Simulation summary

Formula, Case, Method, Remark, Atoms-in-molecules (Bader) charge on the reacting silicon in the activated complex [e]
α-cristobalite SiO2(101) slab with 4.9 single Si–OH groups per square nanometer of surface, "reaction O-SiH2Me* + H2O → O-SiHMe(OH)* + H2 (co-reactant's ligand exchange; following O-H* + SiH3Me → O-SiH2Me* + H2; the grafted Si is bonded to one O of the surface), simulation cell of area 1.63 nm²", r2SCAN+rVV10, charges from the smooth valence density, 2.94